{"compound": "intermetallic Ca₃Zn₄Sn₂", "space_group": "C2/m, no. 12", "method": "DFT (r2SCAN)", "elastic constant (C11) [GPa]": 91.2, "elastic constant (C12) [GPa]": 33.0, "elastic constant (C13) [GPa]": 20.4, "elastic constant (C22) [GPa]": 124, "elastic constant (C23) [GPa]": 26.6, "elastic constant (C33) [GPa]": 87.4}
{"compound": "AlCrUO₆ (aluminum chromium uranium oxide)", "space_group": "P3̄1c, no. 163", "method": "r²SCAN+U shifted to the HSE06 gap", "refractive index at 589 nm (across c)": 2.39, "refractive index at 589 nm (along c)": 2.45}
{"compound": "K₂Hf(AsO₄)₂", "space_group": "P3̄, no. 147", "method": "hybrid DFT (HSE06)", "calculated band gap [eV]": 6.12}
{"compound": "intermetallic HoAu₂", "space_group": "I4/mmm, no. 139", "method": "DFT (r2SCAN)", "colour CIELAB (L*)": 80, "colour CIELAB (a*)": -6, "colour CIELAB (b*)": 16, "colour CIELAB (C*)": 17}
{"compound": "intermetallic RhPt₂Ag", "space_group": "R3̄m, no. 166", "method": "DFT (r2SCAN)", "mean Bader basin volume (Rh) [Å³]": 13.9, "mean Bader basin volume (Pt) [Å³]": 16.4, "mean Bader basin volume (Ag) [Å³]": 14.7}
{"compound": "K₂LiInP₂ (potassium lithium indium phosphide)", "space_group": "Cmce, no. 64", "method": "DFT (r2SCAN)", "volume [Å³/atom]": 24.9}
{"compound": "BaFe(CO₃)₂", "space_group": "P1̄, no. 2", "method": "hybrid DFT (HSE06)", "calculated band gap [eV]": 3.94}
{"compound": "La2GaAl7", "space_group": "P4mm", "method": "DFT (r2SCAN)", "width of hyperbolic range [eV]": 0.00, "mean interband ε2 from 800 to 2500 nm": 42}